First-principles data

Task: estimate the DFT-PBEsol result for HfPt2 (I4/mmm, No. 139).
Answer: formation energy -1.01 eV/atom

Q: What does r2SCAN+D3(BJ)-ATM give for a freestanding sheet of Sn5S8Se2 (C2/m, No. 12) (1 layer)?
A: The formation energy is -0.50 eV/atom.

Task: estimate the PET-OMat-S (machine-learned potential) result for MgCd2Se3 (Cc, No. 9).
Answer: formation energy -0.83 eV/atom

Q: What does DFT-PBEsol give for HfNb2Ir9 (P-3m1, No. 164)?
A: The formation energy is -0.68 eV/atom.